monoclinic K₃BS₃ (space group P2₁/c) / r2SCAN+rVV10 / B/G: 2.15 / longitudinal sound velocity: 3.98 km s⁻¹ / transverse sound velocity: 2.13 km s⁻¹ / mean sound velocity v_m: 2.38 km s⁻¹ / Debye temperature (Θ_D): 242 K / lower limit of lattice thermal conductivity: 0.53 W/m·K
ZrTaGa2 (space group Pnma) / r²SCAN / Ta quadrupolar coupling magnitude: 818 MHz / highest ν_NQR(Ta): 170 MHz
monoclinic Fr₂In₂As₂O (space group C2/m) / r2SCAN+rVV10 / EFG V_zz (Fr): -9.94 ×10²¹ V/m² / EFG asymmetry (Fr): 0.20 / EFG V_zz (In): -2.47 ×10²¹ V/m² / EFG asymmetry (In): 0.97 / In quadrupolar coupling magnitude: 46.0 MHz / highest ν_NQR(In): 7.05 MHz
Rb2AgGaF6 (space group Fm-3m) / r²SCAN / mean Bader basin volume V_Bader of Rb: 24.5 Å3 / mean Bader basin volume V_Bader of Ag: 18.3 Å3 / mean Bader basin volume V_Bader of Ga: 6.4 Å3 / mean Bader basin volume V_Bader of F: 14.3 Å3
monoclinic MnSb₄SeS₆ (space group C2/m) / r2SCAN+rVV10 / largest local spin moment inside an integration sphere: 4.26 μ_B
orthorhombic Ca₂ZrSe₄ (space group Pbam) / r2SCAN+rVV10 / EFG V_zz (Ca): 2.00 ×10²¹ V/m² / EFG asymmetry (Ca): 0.64 / Ca quadrupolar coupling magnitude: 1.97 MHz / highest ν_NQR(Ca): 0.404 MHz / EFG V_zz (Zr): -5.54 ×10²¹ V/m² / EFG asymmetry (Zr): 0.07
monoclinic CsRb₂OsCl₈ (space group P2/m) / r2SCAN+rVV10 / ΔH_f: -1.46 eV atom⁻¹
cubic Ti₂WZn (space group Fm-3m) / r²SCAN / intraband plasma frequency: 4.23 eV / RMS Fermi velocity: 3.28 ×10⁵ m/s / ρλ: 9.81 ×10⁻¹⁶ Ω m²